First-principles data

Sr₂TiSnO₆ [Amm2, #38] was studied in HSEsol, where its calculated lowest direct band-gap energy E_dir equals 4.490 eV. Within PBE, ScAlO₃ [Cm, #8] (biaxially strained by +2% in the (100) plane, cell otherwise fixed) is found to have a calculated lowest direct band-gap energy E_dir of 3.997 eV.